BLYP gives an Ir dopant on a Ge site (Ir_Ge) (site 5 of 6) in monoclinic GeS2 (Pc, No. 7) (on 1 of 12 sublattice sites) a total spin magnetic moment of the cell of 1 Bohr magnetons and a largest atomic spin magnetic moment of 0.394 Bohr magnetons.
GGA-PBEsol gives a neutral Li interstitial in BaOsTeO6 (P312) (27-atom cell) a total spin magnetic moment of the cell of 5 Bohr magnetons and a largest atomic spin magnetic moment of 1.293 Bohr magnetons.
r²SCAN predicts that a Ta dopant on a Bi site (Ta_Bi) in rhombohedral BiFeO3 (R3c, No. 161) (on 1 of 8 sublattice sites) has a total spin magnetic moment of the cell of 2 Bohr magnetons and a largest atomic spin magnetic moment of 3.866 Bohr magnetons.
r²SCAN+D3(BJ)-ATM gives a neutral O vacancy (site 2 of 4) in ZnTiNb2O8 (P2) (24-atom cell) a total spin magnetic moment of the cell of 2 Bohr magnetons and a largest atomic spin magnetic moment of 0.572 Bohr magnetons.
N12 gives a neutral missing O atom (V_O) (site 1 of 5) in triclinic Ba2NiTe4O10Cl2 (P-1, No. 2) (38-site supercell) a total spin magnetic moment of the cell of 3.997 Bohr magnetons and a largest atomic spin magnetic moment of 1.463 Bohr magnetons.
PBEsol+SOC gives a S dopant on a Br site (S_Br) in orthorhombic KSrBrI2 (Cmcm, No. 63) (16.7% S substitution) a total spin magnetic moment of the cell of 0.986 Bohr magnetons, a largest atomic spin magnetic moment of 0.459 Bohr magnetons and a max. abs. orbital moment on a single atom of 0.025 Bohr magnetons.
LDA predicts that a neutral missing Ga atom (V_Ga) (site 1 of 2) in trigonal Sc3Ga2Al3N8 (P3m1, No. 156) (64-site supercell) has a total spin magnetic moment of the cell of 2.977 Bohr magnetons and a largest atomic spin magnetic moment of 0.757 Bohr magnetons.
GGA-PBEsol predicts that neutral P on the Mn site (P_Mn) in triclinic BaMnP2O7 (P-1, No. 2) (44-site supercell) has a total spin magnetic moment of the cell of 16 Bohr magnetons and a largest atomic spin magnetic moment of 4.250 Bohr magnetons.
r²SCAN gives a neutral Ni vacancy (next to 8 Ni and 4 Pd) in WPdNi6 (P4/mmm) (32-atom cell) (remark: doubtful) a total spin magnetic moment of the cell of 2.371 Bohr magnetons.
r²SCAN gives an Ir dopant on a vanadium site (Ir_V) in orthorhombic MgVO3 (Cmcm, No. 63) (on 1 of 6 sublattice sites) a total spin magnetic moment of the cell of 4 Bohr magnetons and a largest atomic spin magnetic moment of 0.784 Bohr magnetons.
r²SCAN+D3(BJ) predicts that neutral Sn on the S site (Sn_S) (site 1 of 8) in trigonal ZrTi2SnS8 (P3m1, No. 156) (36-site supercell) has a total spin magnetic moment of the cell of 3.974 Bohr magnetons and a largest atomic spin magnetic moment of 0.580 Bohr magnetons.
vdW-DF-C09 gives a Bi dopant on a Se site (Bi_Se) in wurtzite MgSe (on 1 of 36 sublattice sites) a total spin magnetic moment of the cell of 1 Bohr magnetons and a largest atomic spin magnetic moment of 0.550 Bohr magnetons.
r²SCAN gives a W dopant on a Lu site (W_Lu) (site 2 of 2) in monoclinic Lu2SiO5 (P2_1/c, No. 14) (on 1 of 8 sublattice sites) a total spin magnetic moment of the cell of 3 Bohr magnetons.
r²SCAN+rVV10 gives Sn substituting for Bi in Cs2LiBi (Cmcm) (1 in 8) a total spin magnetic moment of the cell of 1 Bohr magnetons and a largest atomic spin magnetic moment of 0.240 Bohr magnetons.
r²SCAN predicts that Rb substituting for Cs (5-fold site) in Cs3MnO3 (P1) (1 in 12) has a total spin magnetic moment of the cell of 0.000 Bohr magnetons and a largest atomic spin magnetic moment of 3.173 Bohr magnetons.
r²SCAN predicts that a P dopant on a Si site (P_Si) in orthorhombic CuSiO3 (Pmma, No. 51) (25% P substitution) (remark: not the ground state) has a total spin magnetic moment of the cell of 3 Bohr magnetons and a largest atomic spin magnetic moment of 0.554 Bohr magnetons.